DFT results

Compound  Symmetry  Functional  Average volume per atom [Å3/atom]
LiFeSb2O7  C2221, no. 20  r²SCAN+U  10.4
PbS3  P-421m, no. 113  rev-vdW-DF2  22.1